{"compound": "ScSb3Te6", "space_group": "R-3m", "method": "HSE06 with spin-orbit coupling where it matters, at 300 K", "HSE06 electron DOS mass [m₀]": 0.86}